According to r²SCAN+rVV10, the reaction Al(dmae)2* + F* + Hdmae(g) → Al(dmae)3* + HF(g) (dmae = 2-dimethylaminoethoxide) at a top Al atom (originally bonded to 6 F) on six-coordinate site of α-AlF₃(011̄2) (1.92 nm^2 surface supercell) (remark: not checked against measurements; a state may be metastable; crowded by its periodic images) has a ligand-uptake reaction energy of 0.24 eV.